Computed values

Within ωB97X-D3(BJ), Rh(cod)Cp(g) + PH₃(g) → Rh(PH₂)(cod)(g) + CpH(g) (cod: 1,5-cyclooctadiene) is found to have a Rh–P internuclear separation for the new bond in the first-listed product of 2.28 Å, a Mayer bond order (MBO) of the newly formed Rh–P bond in the first product of 1.05, a q_Hirshfeld(Rh) in product 1 of 0.28 e, a newly formed H–C bond distance in product 2 of 1.11 Å and a Mayer bond order of the new H-C bond in the second product of 0.92.